[GFN1-xTB (tight binding)] tetragonal InGa5Al2N8 (indium gallium aluminum nitride) in I-4m2, ε_biax = +1% in the (001) plane: energy difference ΔE with respect to the unstrained lattice = 1.097 meV per atom, direction-averaged in-plane stress σip (positive for tension) = 1.322 GPa
[Stillinger-Weber (force field)] rhombohedral Cd3Hg2Zn2Te7 (cadmium mercury zinc telluride) in R3m, ε_biax = +2.25% in the (0001) plane, all other strains zero: energy difference ΔE with respect to the unstrained lattice = 10.92 meV per atom, direction-averaged in-plane stress σip (positive for tension) = 2.317 GPa
[SevenNet-0 (machine-learned potential)] rhombohedral AlV3O6 (aluminum vanadium oxide) in R3, ε_[0001] = +2.4%, uniaxial: energy difference ΔE with respect to the unstrained lattice = 2.882 meV per atom, applied uniaxial stress (σ > 0 for tension) = 3.831 GPa
[MACE-MPA-0 (machine-learned potential)] tetragonal AuGaTe2 (gold gallium telluride) in P4/nmm, ε_biax = -1.5% in the (001) plane: energy difference ΔE with respect to the unstrained lattice = 4.633 meV per atom, direction-averaged in-plane stress σip (positive for tension) = -2.034 GPa
[GFN1-xTB (tight binding)] rhombohedral AlAsGaP in R3m, ε_biax = -1% in the (11-20) plane: energy difference ΔE with respect to the unstrained lattice = 1.820 meV per atom, direction-averaged in-plane stress σip (positive for tension) = -1.334 GPa
[MACE-MPA-0 (machine-learned potential)] orthorhombic CuTaS3 (copper tantalum sulfide) in Pnma, ε_biax = +0.5% in the (001) plane: energy difference ΔE with respect to the unstrained lattice = 0.301 meV per atom, direction-averaged in-plane stress σip (positive for tension) = 0.470 GPa
[SevenNet-0 (machine-learned potential)] monoclinic Al2As4BIn in Pm, under uniaxial strain of -2.4% in the [100] direction, other dimensions fixed: energy difference ΔE with respect to the unstrained lattice = 4.259 meV per atom, applied uniaxial stress (σ > 0 for tension) = -2.543 GPa
[SevenNet-0 (machine-learned potential)] rhombohedral Hf2Zr5N7 (hafnium zirconium nitride) in R-3m, ε_biax = -2.25% in the (0001) plane, all other strains zero: energy difference ΔE with respect to the unstrained lattice = 23.67 meV per atom, direction-averaged in-plane stress σip (positive for tension) = -14.67 GPa